- HfZrO4 (space group Pc, monoclinic), vacancy–Y defect pair (V_O–Y_Zr), polar orthorhombic phase, Hf and Zr in alternate (001) planes, charge +2, spin 1/2, on the O site with 1 Hf and 2 Zr at a mean 2.11 Å, about C1 symmetry, nucleus: Hf with 7 O at 2.05 to 2.22 Å, 2.14 Å from the atom with the most spin: HSE (remark: the isotropic part lacks core polarization) A_iso(¹⁷⁷Hf) -22.7 MHz, ¹⁷⁷Hf dipolar HFC A_dip (A∥ = A_iso + 2A_dip) 0.72 MHz
- interstitial nitrogen near the interface of SiO2 on Si3N4, 5.9 Å deep into amorphous Si3N4 (interface 1), Q = +1 bonded to 3 Si, Q = -1 bonded to 3 Si, Fermi level at the valence band maximum of the amorphous Si3N4, with respect to N2 molecules: HSE (remark: one site in one model; not checked against measurements) defect formation energy in charge state 0 1.64 eV, defect formation energy in charge state -1 3.17 eV
- 4H-SiC (space group P6_3mc, hexagonal), C–Sc defect pair (C_i–Sc_Si), 4H polytype, charge -2, spin 1/2, on the quasi-cubic site of Si, about Cs symmetry, nucleus: C with 1 C at 1.39 Å, 2 Si at 1.73 to 1.86 Å and 1 Sc at 2.11 Å, part of the defect and with the most spin, mean of 2 alike: HSE smallest-magnitude principal value of the ¹³C hyperfine tensor -10.5 MHz, ¹³C hyperfine tensor eigenvalue with the second-largest absolute value -11.6 MHz, largest-magnitude principal value of the ¹³C hyperfine tensor 62.8 MHz, core contribution to A_iso(¹³C) -27.4 MHz
- the aqueous cleavage of the Si-N bond of Si(NHSiH3)(NH2)2-NH2 (a cluster model of silicon nitride) by HF2⁻ with NH4⁺, 3 further explicit waters, etchant at 1 mol/L, its parts already together, associative path: ωB97M-V/SMD//B3LYP-D4 (remark: this method missed its lab check; ωB97M-V's Si-N barriers are far below those from measured etch rates) ΔG‡ component at 25 °C from the electronic energy in vacuum 42.7 kJ/mol, implicit-solvent correction to the activation free energy at 25 °C -8.9 kJ/mol, vibrational zero-point term in the activation Gibbs energy at T = 25 °C -8.2 kJ/mol, thermal enthalpy term ΔH‡_therm of the Gibbs energy of activation at 25 °C 0.9 kJ/mol, −TΔ‡S (25 °C) -1.4 kJ/mol
- NbC (space group Fm-3m, cubic), Ag-on-C substitution (Ag_C): r²SCAN (remark: not checked against measurements) Ag impurity formation energy, referenced to bulk Ag and diamond 4.85 eV
- indium gallium oxide (amorphous, 1 In per 5 Ga), O atom (bonded to 3 Ga; 3.03 Å from the defect) at an O vacancy holding one H (charge +1; as H on metal; the missing O was bonded to 3 Ga; nearest metals Ga at 1.9 Å, Ga at 2.2 Å, Ga at 2.5 Å, Ga at 3.4 Å and Ga at 3.4 Å): r²SCAN (remark: such values missed their lab check; a learned potential made the glass; includes a lasting rearrangement of the glass) C_Q (e²qQ/h) of ¹⁷O 4.89 MHz, EFG tensor asymmetry 0.46
- gas-phase reaction of Al(CH3)2Cl with CH3C(O)OH to form Al(CH3C(O)O)(CH3)2 by proton transfer and HCl elimination: PW6B95-D3(BJ)//ωB97X-D3(BJ) (remark: the same calculation in ωB97M-V missed its lab check on activation energies) activation enthalpy at 298 K relative to the separated reactants on the singlet surface -21.6 kJ/mol
- amorphous oxide with a metal composition of In:Ga:Zn = 1:2:1, Ga atom (with a share of the trapped electrons; neighbours O at 1.89, 1.93 and 1.96 Å; nearest metal Ga at 2.44 Å; 1.55 Å from the defect) at an O vacancy (charge 0; the missing O was bonded to 2 Ga and 1 Zn; nearest metals Ga at 1.6 Å, Ga at 1.9 Å, Zn at 2.6 Å, Ga at 3.0 Å and Ga at 3.1 Å): LAK on r²SCAN geometries (remark: such values missed their lab check; a learned potential made the glass; the sign means little, as η is near 1) ⁷¹Ga quadrupolar coupling constant C_Q -22.1 MHz, EFG tensor asymmetry 0.84
- amorphous InGaZnO4 slab bearing 6.9 OH per square nanometer of surface, band of the Ga-O stretch of O bonded to Ga and Mo (mixed with the Mo-O stretch of O bonded to Ga and Mo; one mode per cell) at the reacting site before the step O-H* + O-MoO2Cl* → (O)2MoO2* + HCl (earlier: MoO2Cl2 binds at O-H and loses Cl as HCl), lateral cell size 1.2 nm²: rev-vdW-DF2 (remark: such values missed their lab check in r2SCAN+rVV10; one small patch, and a learned potential made the glass; less sure, as it couples to atoms that were held) ν̃_harm 463 cm^-1
- vapor-phase oxidative addition (OA) step CoCl2 + CH3OH → CoH(CH3O)Cl2: ωB97M-V//ωB97X-D3(BJ) (remark: this method missed its lab check on transition metals' reaction enthalpies; a species has a lower, rearranged form; a species is a high-lying doublet, not what would really form) molar reaction enthalpy Δ_rH at T = 298 K 241.8 kJ/mol, Δ_rG(100 °C, 1 bar) 294.7 kJ/mol, Δ_rG(200 °C, 1 bar) 308.9 kJ/mol, Δ_rG(300 °C, 1 bar) 323.0 kJ/mol, Δ_rG(400 °C, 1 bar) 336.9 kJ/mol
- beta-Ga2O3 (space group C2/m), Be on Ga's site next to Zn on Ga's site, in its lowest form at each charge: HSE (remark: the supercell may bias an open shell's anisotropy; not checked against measurements) ε(0/-1) − E_VBM at ΔV/V = -1.5% (hydrostatic) 1.366 eV, ε(0/-1) − E_VBM at ΔV/V = +1.5% (hydrostatic) 1.506 eV, ε(0/-1) − E_VBM at -2% biaxial (001) strain 1.256 eV, ε(0/-1) − E_VBM at +2% biaxial (001) strain 1.566 eV, (0/-1) charge transition level above the VBM at -1% strain under uniaxial stress along [100] 1.412 eV, (0/-1) charge transition level above the VBM at +1% strain under uniaxial stress along [100] 1.464 eV
- nickel interstitial in amorphous ZrSiO4, defect charge +1, E_F at mid-gap, mean over cells (lowest-energy site in each): r²SCAN (remark: not checked against measurements; a learned potential made the glass) solution energy with bulk nickel as the reference state 0.66 eV, solution energy relative to a free Ni atom -3.93 eV
- the gas-phase reaction Cr(CO)5(NCMe) → Cr(CO)5 + MeCN, NCMe: acetonitrile: a collision-limit estimate on r²SCAN-D4//PBE0-D3(BJ) (remark: not checked against measurements) log10 of the upper-bound first-order rate constant (s⁻¹) in the high-pressure limit at 200 °C 3.1, log10 of the upper-bound first-order rate constant (s⁻¹) in the high-pressure limit at 300 °C 5.7, log10 of the upper-bound first-order rate constant (s⁻¹) in the high-pressure limit at 400 °C 7.6
- dissociation of adsorbed CH3NH2 into adsorbed CH2NH2 and H on Mo/Si-terminated tetragonal MoSi2(110): rev-vdW-DF2 (remark: this method missed its lab check) intrinsic activation energy of the surface step, from the adsorbed reactant 1.44 eV, E_TS relative to the gas-phase reactant 0.07 eV
- elementary step Ni(CH2CHCH2)2* → Ni(CH2CHCH2)(CH2CHCH)* + H* on δ-phase Ni2Si(100) in the b < a < c axis setting (Ni termination) with Si pre-adsorbed at 13.4 per nm², simulation cell of 1.05 nm² in the surface plane: rev-vdW-DF2 (remark: this method missed its lab check on clean surfaces' barriers; the surface itself rearranges) intrinsic activation energy of the surface step, from the adsorbed reactant 1.28 eV, E_TS relative to the gas-phase reactant -1.65 eV
- Si nitride Si-N bond cleavage by OH⁻ (SiF3-NHSiH3 cluster, aqueous phase), 1 M etchant, 6 more waters treated explicitly, associative channel: ωB97M-V/SMD//B3LYP-D4 (remark: this method missed its lab check) electronic energy ΔE of the third reaction intermediate (adduct) measured from the separated reactants -161.9 kJ/mol, E_el(TS4, Si–N cleavage) − E_el(separated reactants) -139.7 kJ/mol, ΔE_el(separated reactants → product complex) -170.8 kJ/mol
- the reaction HCOOH* → HCOO* + H* on Ru(0001) precovered with 5.9 O per nm², 1.02 nm² cell: harmonic transition-state theory on RPBE//rev-vdW-DF2 log10 of the forward rate coefficient in s⁻¹ at 200 °C 8.1, log10 of the forward rate coefficient in s⁻¹ at 300 °C 9.0, log10 of the forward rate coefficient in s⁻¹ at 400 °C 9.7, log10 of the site-normalized backward rate constant in s⁻¹ at unit coverages, 300 °C 6.6
- alpha-Al2O3, Zn–C defect pair (Zn_Al–C_Al), charge -1, spin 1/2, about C1 symmetry, nucleus: Zn with 6 O at 1.92 to 2.20 Å, part of the defect, 2.84 Å from the atom with the most spin: PBEsol on HSE06 geometries ⁶⁷Zn electric quadrupole coupling e²qQ/h 17.4 MHz, integrated spin magnetization in the atom's Voronoi volume 0.002 electrons
- InAl3P4 (space group P-43m, cubic), Ta-on-Al substitution (Ta_Al), chemically ordered alloy: HSE E_ZPL (hole capture, initial charge 0) 1.33 eV, relaxation energy E_rel (hole capture, initial charge 0) 0.13 eV, PL band maximum ħω_max for radiative capture of a VBM hole in charge state 0 1.19 eV, 300 K emission peak width (FWHM) for capture of a VBM hole by the 0 charge state 0.20 eV
- polar orthorhombic (Pca21) HfO2 with Ga on 9.38% of the cation sites and V on 9.38% of the cation sites, stress-free, one quasi-random Hf26Ga3V3O64 cell, single domain, axis 1 the long one and 3 along the polarization as counted from fluorite: r²SCAN+rVV10 clamped-ion elastic stiffness constant c33 457 GPa
- elementary step RhCl(PF3)2* + B* → Rh(PF3)2* + BCl* on Rh(100): harmonic transition-state theory on RPBE//rev-vdW-DF2 (remark: a bond is so stretched that an adsorbate may be little more than its pieces; the barrier may be far too high, as the path may not begin at the reactant's lowest pose) log10(k_f/s⁻¹) at 200 °C, per site at unit coverages 4.7, log10(k_f/s⁻¹) at 300 °C, per site at unit coverages 6.1, log10(k_f/s⁻¹) at 400 °C, per site at unit coverages 7.0
- bare hexagonal La2O3(0001), ordered monolayer of the thiol C8H18S (R-SH → RS* + H*, R = octyl, H* on a surface anion), 2.99 molecules per nm², 2 per cell: rev-vdW-DF2 (remark: not checked against measurements; includes a rearrangement of the surface) per-molecule reaction energy ΔE_r (from the uncoated surface and gaseous reactant, ΔE_r < 0 favorable) -1.60 eV, area-normalized reaction energy with respect to the uncoated substrate and the vapor (negative values favorable) -4.8 eV/nm²
- initially bare Cu2O(111), after adsorbing 7.3 HCl per nm², removal of one surface atom as H2O(g), 1.24 nm² cell: rev-vdW-DF2//r²SCAN+rVV10 (remark: not checked against measurements; a rebuilt layer, which a real surface needn't reach; an upper bound) energy cost of removal at the easiest site found, with any ligands abstracted from the surface 0.97 eV
- gallium-doped InAs (F-43m) with a dopant concentration of 2.8×10²⁰ atoms/cm³ (1.56% of the indium replaced), non-SOC calculation, ordered array of charge-neutral dopants, undoped r2SCAN+rVV10 cell parameters: r²SCAN (remark: not checked against measurements) CB velocity ratio (doped/undoped, corrected for zone folding, at the E_F expected for 1 e⁻ per dopant) 1, unfolded CB spectral weight at E_F assuming 1 e⁻ per dopant 99 %, Ga character of the conduction band at the Fermi level corresponding to one electron per dopant 1.6 %, host CB weight on the substitution site before doping (at E_F for one electron per dopant) 1.0 %